Simulation summary

With DD-RSH-CAM with spin-orbit coupling, we obtain for MgSnO3 (space group P-31c) a calculated band gap of 5.77 eV. In experiments on MgSnO3 (phase not stated), the optical gap is 3.38 eV (film, direct allowed, spray-deposited from 1:1 Mg:Sn solution, annealed at 500 C, Tauc plot). Calculations on CsSi13P3 (space group Pmmn) with HSE yield a calculated band gap of 0.95 eV.